DFT results

compound & symmetry & case & theory & electronic density of states near the Fermi level (within about 0.2 eV) [states/eV per atom] & energy relative to the unstrained structure [meV/atom] & average in-plane normal stress (+ tensile, − compressive) [GPa] \\
\hline
HfTeSe & C2/m & (100) biaxial strain, ε = -1.5% & r2SCAN+D3(BJ) & 0.087 & 4.749 & -1.762 \\